Simulation summary

Compound & System & Theory & Remark & Highest occupied molecular orbital (HOMO) energy with respect to the vacuum on the atom's side of the sheet [eV] & ε_LUMO relative to E_vac on the atom's side [eV] \\
\hline
single Cs atom on freestanding 1T-HfSe2 monolayer with one Se vacancy in the top Se layer & adsorbed state reached from the upper face, periodic substrate layer of 47 atoms & HSE06+rVV10 on r2SCAN+rVV10 geometries & - & -4.10 & -3.85 \\
single Zr atom on Se-deficient freestanding monolayer 1T-HfSe2, with a closest pair of Se atoms removed from the top and bottom surfaces & adsorption minimum, periodically repeated 46-atom sheet & HSE06+rVV10 on r2SCAN+rVV10 geometries & the spin state depends on the k-mesh & -4.62 & -4.31 \\
one Ta atom on free-standing monolayer 1H-MoS2 with two S vacancies, one in each face and as close as they can be, at 6% biaxial tension & where it lands, in a periodic sheet of 79 atoms & HSE06+rVV10 on r2SCAN+rVV10 geometries & - & -5.92 & -5.04 \\
one Cr atom on free-standing monolayer 1H-MoS2 with two S vacancies, one in each face and as close as they can be, at 6% biaxial tension & where it lands, in a periodic sheet of 79 atoms & r2SCAN+rVV10 & - & -5.63 & -5.36 \\
single Re atom on suspended 1H-MoS2 monolayer with three S-column vacancies surrounding a single ring & adsorption minimum, periodically repeated 75-atom sheet & HSE06+rVV10 on r2SCAN+rVV10 geometries & - & -5.87 & -4.92 \\
one Nb atom on suspended single-layer 1H-WS2 with a pair of neighbouring V_S in the upper face & adsorbed state reached from the upper face, periodic substrate layer of 79 atoms & HSE06+rVV10 on r2SCAN+rVV10 geometries & - & -5.14 & -4.23 \\
one Cr atom on free-standing pristine monolayer WSe2 in the 1H phase, under 6% biaxial tension & adsorption minimum, periodically repeated 81-atom sheet & r2SCAN+rVV10 & the spin state depends on the k-mesh & -4.37 & -4.26 \\
one V atom on free-standing monolayer 1H-WSe2 with two neighbouring Se vacancies in the upper face & where it lands from above, in a periodic sheet of 79 atoms & HSE06+rVV10 on r2SCAN+rVV10 geometries & - & -5.26 & -3.88 \\
one Cd atom on a free-standing 1H-WSe2 sheet with a WSe3 vacancy complex cut from the top side, three Se neighbours of the missing W being absent & adsorbed state reached from the upper face, periodic substrate layer of 77 atoms & HSE06+rVV10 on r2SCAN+rVV10 geometries & - & -5.40 & -4.42 \\
one Cd adatom on free-standing monolayer 1T-PtSe2 with one Pt vacancy & adsorbed state reached from the upper face, periodic substrate layer of 47 atoms & HSE06+rVV10 on r2SCAN+rVV10 geometries & - & -5.29 & -4.28 \\
one Cd atom on free-standing monolayer 1T-SnS2 with one S vacancy in the upper face & where it lands from above, in a periodic sheet of 47 atoms & r2SCAN+rVV10 & - & -5.39 & -4.88 \\
single Ta atom on suspended monolayer h-BN with a B monovacancy, 2% biaxial tension applied & adsorption minimum, periodically repeated 71-atom sheet & r2SCAN+rVV10 & - & -3.21 & -2.54 \\